Computed values

CoHfNiSi2 (Cccm)
functional: r²SCAN
electronic DOS in a window of about ±0.2 eV centered on the Fermi energy: 0.520 states/eV per atom

BMn2 (I4/mcm), uniaxially strained by +1.5% along [100]
functional: r²SCAN
electronic DOS in a window of about ±0.2 eV centered on the Fermi energy: 0.777 states/eV per atom
strain-induced change in total energy: 2.463 meV per atom
stress along the uniaxial loading direction (positive for tension): 6.284 GPa

Hf2InTe4 (P2/m), +1% uniaxial strain along [010]
functional: r²SCAN
electronic DOS in a window of about ±0.2 eV centered on the Fermi energy: 0.399 states/eV per atom
strain-induced change in total energy: 0.694 meV per atom
stress along the uniaxial loading direction (positive for tension): 0.611 GPa

Ag6Co (R-3m)
functional: vdW-DF-C09
electronic DOS in a window of about ±0.2 eV centered on the Fermi energy: 0.886 states/eV per atom
spin polarization near E_F: -67.04 %
largest local magnetic moment (spin contribution): 1.677 μ_B